Calculated properties

Calculations on Mg5STe4 (I-4) with r²SCAN yield a wavenumber of the lowest-lying optical phonon at the Brillouin zone centre (negative if imaginary) of 66.05 cm⁻¹, an average ε∞ of 4.820, a directionally averaged long-wavelength refractive index of 2.196 and a birefringence Δn (ne − no) of -0.003.

With HSE, we obtain for BaSrIn2O6 (barium strontium indium oxide) (No. 225) an average volume per atom of 14.4 Å³/atom.